lithium tin germanide Li6SnGe [P4/mmm], spin-orbit: if heavy; Eliashberg theory (on r2SCAN's linear response, with PBEsol's spin-orbit correction); ξ_clean (r²SCAN, incl. spin-orbit coupling correction, if any) 892 nm; r2SCAN λ⟨ω²⟩ with spin-orbit correction where applied 315 meV²
Ta2NbNi2RuB4 [Pmm2], spin-orbit: if heavy; Eliashberg theory (on r2SCAN's linear response, with PBEsol's spin-orbit correction); ξ_clean (r²SCAN, incl. spin-orbit coupling correction, if any) 13 nm; r2SCAN Fermi-surface spread of the superconducting gap Δk, including any spin-orbit correction 77 %; r2SCAN λ⟨ω²⟩ with spin-orbit correction where applied 767 meV²
TaNb5Sn2 [P42/mcm]; Eliashberg theory (on r2SCAN's linear response, with PBEsol's spin-orbit correction); ξ_clean (r²SCAN, incl. spin-orbit coupling correction, if any) 6 nm; r2SCAN λ⟨ω²⟩ with spin-orbit correction where applied 386 meV²; logarithmic moment ω_log of the Eliashberg spectral function at the r2SCAN level, after any spin-orbit correction 12.6 meV
TaNb2Sn intermetallic [P-4m2]; Eliashberg theory (on r2SCAN's linear response, with PBEsol's spin-orbit correction); ξ_clean (r²SCAN, incl. spin-orbit coupling correction, if any) 6 nm; r2SCAN λ⟨ω²⟩ with spin-orbit correction where applied 351 meV²; logarithmic moment ω_log of the Eliashberg spectral function at the r2SCAN level, after any spin-orbit correction 11.6 meV
barium iridium arsenide BaIr2As2 [I4/mmm], spin-orbit: if heavy; Eliashberg theory (on r2SCAN's linear response, with PBEsol's spin-orbit correction); ξ_clean (r²SCAN, incl. spin-orbit coupling correction, if any) 133 nm; r2SCAN Fermi-surface spread of the superconducting gap Δk, including any spin-orbit correction 35 %; r2SCAN λ⟨ω²⟩ with spin-orbit correction where applied 139 meV²
NaHg3 intermetallic [P63/mmc], spin-orbit: if heavy; Eliashberg theory (on r2SCAN's linear response, with PBEsol's spin-orbit correction); ξ_clean (r²SCAN, incl. spin-orbit coupling correction, if any) 329 nm; r2SCAN λ⟨ω²⟩ with spin-orbit correction where applied 23 meV²
Ge2Te3 [P63/mmc], spin-orbit: if heavy; Eliashberg theory (on r2SCAN's linear response, with PBEsol's spin-orbit correction); ξ_clean (r²SCAN, incl. spin-orbit coupling correction, if any) 848 nm; r2SCAN λ⟨ω²⟩ with spin-orbit correction where applied 61 meV²
BaSn3 intermetallic [P63/mmc], spin-orbit: if heavy; Eliashberg theory (on r2SCAN's linear response, with PBEsol's spin-orbit correction); ξ_clean (r²SCAN, incl. spin-orbit coupling correction, if any) 313 nm; r2SCAN Fermi-surface spread of the superconducting gap Δk, including any spin-orbit correction 52 %; r2SCAN λ⟨ω²⟩ with spin-orbit correction where applied 54 meV²
Au4Be3 intermetallic [P4/mmm], spin-orbit: if heavy; Eliashberg theory (on r2SCAN's linear response, with PBEsol's spin-orbit correction); ξ_clean (r²SCAN, incl. spin-orbit coupling correction, if any) 380 nm; r2SCAN Fermi-surface spread of the superconducting gap Δk, including any spin-orbit correction 56 %; r2SCAN λ⟨ω²⟩ with spin-orbit correction where applied 306 meV²
HfTiN2 [P4/mmm], spin-orbit: if heavy; Eliashberg theory (on r2SCAN's linear response, with PBEsol's spin-orbit correction); ξ_clean (r²SCAN, incl. spin-orbit coupling correction, if any) 31 nm; r2SCAN Fermi-surface spread of the superconducting gap Δk, including any spin-orbit correction 65 %; r2SCAN λ⟨ω²⟩ with spin-orbit correction where applied 1093 meV²
Ge4Te5 [P-3m1], spin-orbit: if heavy; Eliashberg theory (on r2SCAN's linear response, with PBEsol's spin-orbit correction); ξ_clean (r²SCAN, incl. spin-orbit coupling correction, if any) 110 nm; r2SCAN Fermi-surface spread of the superconducting gap Δk, including any spin-orbit correction 101 %; r2SCAN λ⟨ω²⟩ with spin-orbit correction where applied 75 meV²
TlBi intermetallic [P21/m], spin-orbit: if heavy; Eliashberg theory (on r2SCAN's linear response, with PBEsol's spin-orbit correction); ξ_clean (r²SCAN, incl. spin-orbit coupling correction, if any) 43 nm; r2SCAN Fermi-surface spread of the superconducting gap Δk, including any spin-orbit correction 18 %; r2SCAN λ⟨ω²⟩ with spin-orbit correction where applied 36 meV²
ScPt2Al intermetallic [P63/mmc], spin-orbit: if heavy; Eliashberg theory (on r2SCAN's linear response, with PBEsol's spin-orbit correction); ξ_clean (r²SCAN, incl. spin-orbit coupling correction, if any) 564 nm; r2SCAN λ⟨ω²⟩ with spin-orbit correction where applied 176 meV²
lanthanum hafnium nitride LaHfN2 [R-3m], spin-orbit: if heavy; Eliashberg theory (on r2SCAN's linear response, with PBEsol's spin-orbit correction); ξ_clean (r²SCAN, incl. spin-orbit coupling correction, if any) 239 nm; r2SCAN λ⟨ω²⟩ with spin-orbit correction where applied 646 meV²
calcium yttrium telluride Ca5Y2Te7 [I4/mmm], spin-orbit: if heavy; Eliashberg theory (on r2SCAN's linear response, with PBEsol's spin-orbit correction); ξ_clean (r²SCAN, incl. spin-orbit coupling correction, if any) 174 nm; r2SCAN Fermi-surface spread of the superconducting gap Δk, including any spin-orbit correction 159 %; r2SCAN λ⟨ω²⟩ with spin-orbit correction where applied 58 meV²
thorium disilicide [I41/amd], spin-orbit: if heavy; Eliashberg theory (on r2SCAN's linear response, with PBEsol's spin-orbit correction); ξ_clean (r²SCAN, incl. spin-orbit coupling correction, if any) 120 nm; r2SCAN Fermi-surface spread of the superconducting gap Δk, including any spin-orbit correction 28 %; r2SCAN λ⟨ω²⟩ with spin-orbit correction where applied 422 meV²
bcc tantalum; Eliashberg theory (on r2SCAN's linear response, with PBEsol's spin-orbit correction); ξ_clean (r²SCAN, incl. spin-orbit coupling correction, if any) 46 nm; r2SCAN λ⟨ω²⟩ with spin-orbit correction where applied 187 meV²; logarithmic moment ω_log of the Eliashberg spectral function at the r2SCAN level, after any spin-orbit correction 12.1 meV